Simulation summary

[r²SCAN] MnCoTe (space group F-43m): reflectance (450 nm) = 48 %, reflectance (550 nm) = 44 %, reflectance (633 nm) = 40 %, reflectance (650 nm) = 41 %
[r²SCAN] CaLa4Al5 (space group P4/mmm): reflectance (450 nm) = 67 %, reflectance (550 nm) = 60 %, reflectance (633 nm) = 60 %, reflectance (650 nm) = 60 %